| formula | space group | system | theory | result |
|---|---|---|---|---|
| barium indium nitride (Ba<sub>3</sub>In<sub>2</sub>N<sub>2</sub>) | C2/m | - | a learned potential, which relaxed it where DFT didn't | volume of the structure optimised with an ML potential alone 28.82 Å3/atom; formation energy of the structure optimised solely with a machine-learnt potential -0.479 eV/atom; energy above the convex hull after relaxation with a machine-learned potential alone 65 meV atom⁻¹ |
| Be2Al3As3I4 | C2221 | - | HSE06+D3 | magnetic moment 0.0 μB per atom |
| ZrGa<sub>2</sub> intermetallic | P4/nmm | (001) surface plane | r2SCAN | surface energy per unit area 1.4 J/m² |
| gadolinium lutetium aluminum oxide (GdLuAl<sub>2</sub>O<sub>6</sub>) | Pmn2<sub>1</sub> | - | r2SCAN | E<sub>f</sub> -3.6 eV/atom |
| barium strontium titanium oxide (BaSrTi<sub>2</sub>O<sub>6</sub>) | I4mm | - | r2SCAN | atomic volume 12 Å3/atom |
| tantalum aluminum boride (Ta<sub>2</sub>AlB<sub>6</sub>) | P6/mmm | - | r2SCAN | atomic volume 9 Å3/atom |
| Σ5(310) symmetric tilt grain boundary of Ir doped with Y | - | - | PBE | grain boundary energy per unit area -0.367 J/m²; GB segregation energy -2.84 eV per solute; E<sub>seg</sub> of the least bound solute -2.84 eV; e<sub>GB</sub> 1.18 Å |
| Mg2(terephthalate)(terephthalate)(tetrazine) | - | - | PBE-D4 | CF<sub>4</sub> binding energy 20.1 kJ mol⁻¹; CHF<sub>3</sub> binding energy 35.0 kJ mol⁻¹; largest pore cavity diameter d<sub>LCD</sub> 9.22 Å; PLD 7.2 Å |
| cesium zinc chloride (CsZnCl<sub>3</sub>) | P6<sub>3</sub>/mmc | - | r2SCAN+rVV10 | ρ<sub>calc</sub> 3.81 g/cm³; E<sub>hull</sub> (compound itself excluded from the hull) -3 meV atom⁻¹; cohesive energy E<sub>c</sub> 3.14 eV/atom |
| Nb3S7 | P-6 | - | PBE | ρ<sub>calc</sub> 3.93 g/cm³; E<sub>hull</sub> (compound itself excluded from the hull) 145 meV atom⁻¹; cohesive energy E<sub>c</sub> 5.06 eV/atom; density of states at the Fermi level 0.59 per eV per atom |
| palladium selenide (Pd<sub>4</sub>Se) | P-42<sub>1</sub>c | - | r2SCAN | E<sub>f</sub> -0.2 eV/atom |
| Th2GeS | P4/nmm | - | PBE | E<sub>f</sub> -1.3 eV/atom |